Simulation summary

At the DFT-r2SCAN level, Ba2DyV3O11 (P21/c) shows a rigidity modulus of 28 GPa and a Young modulus of 75 GPa.

According to r²SCAN+rVV10, monoclinic RbAgHfTe$_3$ (P2$_1$/m) has a rigidity modulus of 14 GPa and a Young modulus of 36 GPa.

At the DFT-r2SCAN level, kagome FeSn shows a rigidity modulus of 53 GPa and a Young modulus of 134 GPa.

At the r²SCAN+rVV10 level, KTl4Se2I (I4/mcm) shows a rigidity modulus of 12 GPa and a Young modulus of 31 GPa.